DFT results

crystal & system & method & lowest normal-mode frequency (harmonic) [1/cm] \\
\hline
gaseous Mo(C6H6)(CO)3 & from the crystal with space group P21/m, 2 formula units per primitive cell & rev-vdW-DF2 & 10 \\